DFT results

At the DFT (PBEsol) level, ordered Ta<sub>0.5</sub>Nb<sub>0.5</sub>MoC in No. 156 shows an enthalpy of formation of -0.4 eV atom⁻¹. At the MACE-MPA-0 (machine-learned potential) level, TaPt<sub>3</sub> in No. 187 shows an enthalpy of formation of -0.3 eV atom⁻¹.